{"compound": "CaMgIn4O8", "space_group": "Pm", "method": "r2SCAN", "static dielectric constant ε0": 14.1}
{"compound": "Zr3InB", "space_group": "Pm-3m", "method": "optB88-vdW", "heat of formation [eV per atom]": -0.42}